crystal  theory  remark  result
P-doped ZnTe (10^19.42 cm⁻³) grown at 600 °C with an anion share of 0.3  Ours   (r²SCAN)  an upper limit  log10 of the compensating charge density in cm⁻³ 12
Be-doped GaSb (10^18.5 cm⁻³) grown at 600 °C with an anion share of 0.5  Ours   (r²SCAN)  an upper limit  log10 of the compensating charge density in cm⁻³ 12
CuAlO2 with Be impurities at 10^15 cm⁻³, obtained under growth conditions of T = 850 °C, anion share 1 and Cu share 1  VASP (PBEsol)  -  log10 of the compensating charge density in cm⁻³ 15.32
Ta-doped WS2 (10^20.3 cm⁻³) grown at 1100 °C with an anion share of 0.87  Ours   (r²SCAN)  an upper limit  log10 of the compensating charge density in cm⁻³ 12
4H-SiC grown at T = 1750 °C with anion share 0.8 and doped with Al to 10^17.9 cm^-3  Ours   (r²SCAN)  an upper limit  log10 of the compensating charge density in cm⁻³ 12
diamond (C) containing 10^19 B atoms/cm³ after growth at 900 °C  Ours   (r²SCAN)  an upper limit  log10 of the compensating charge density in cm⁻³ 12
CuScO2, doped with 10^20 cm⁻³ Mg, grown at 775 °C with anion share 0.6 and copper share 0.5 and 10^−2 bar of hydrogen, annealed at 775 °C  HSE06 defect energies in mass-action equilibrium  hydrogen from H2 or its compound with the anion, whichever gives it the lower chemical potential  log10 of the compensating charge density in cm⁻³ 16.55
CuGaSe2 with Li impurities at 10^17.2 cm⁻³, obtained under growth conditions of T = 915 °C, anion share 1 and Cu share 1  HSE (33% exact exchange) defect energies with mass action  -  log10 of the compensating charge density in cm⁻³ 17.64; supersaturation of the dopant -1.02 eV
GeO2 doped to 10^15 cm⁻³ with aluminum, grown at 1050 °C in 10^0 bar of hydrogen with the anion chemical potential a fraction 1 of the way from the anion-poor to the anion-rich limit, and subsequently annealed at 1000 °C  Ours   (r²SCAN)  hydrogen from H2 or its compound with the anion, whichever gives it the lower chemical potential; an upper limit  log10 of the compensating charge density in cm⁻³ 12
950 °C-grown Si with 10^19.3/cm³ Ga doping  Ours   (r²SCAN)  an upper limit  log10 of the compensating charge density in cm⁻³ 12
775 °C-grown Si with 10^20.02/cm³ B doping  HSE (25% exact exchange in Si, 33% in Ge) defect energies with mass action  an upper limit  log10 of the compensating charge density in cm⁻³ 12
Nb-doped WSe2 (10^20.54 cm⁻³) grown at 1100 °C with an anion share of 0.6  HSE06 defect energies in mass action  an upper limit  log10 of the compensating charge density in cm⁻³ 12
GaAs:Be (40% GaP, [Be] = 10^17.9 cm⁻³, growth temperature 900 °C, anion share 0.4)  Ours   (r²SCAN)  an upper limit  log10 of the compensating charge density in cm⁻³ 12
Na-doped SnO (10^17 cm⁻³) grown at 400 °C with an anion share of 1  VASP (PBEsol with hybrid band edges)  an upper limit  log10 of the compensating charge density in cm⁻³ 12
GaAs doped to 10^17 cm⁻³ with beryllium, grown at 650 °C in 10^−1 bar of hydrogen with the anion chemical potential a fraction 0.4 of the way from the anion-poor to the anion-rich limit, and subsequently annealed at 550 °C  HSE (33% exact exchange) defect energies in mass action  an upper limit  log10 of the compensating charge density in cm⁻³ 12
AlN doped to 10^16 cm⁻³ with magnesium, grown at 1100 °C in 10^−1 bar of hydrogen with the anion chemical potential a fraction 0.8 of the way from the anion-poor to the anion-rich limit, and subsequently annealed at 800 °C  Ours   (r²SCAN)  hydrogen from H2 or its compound with the anion, whichever gives it the lower chemical potential; an upper limit  log10 of the compensating charge density in cm⁻³ 12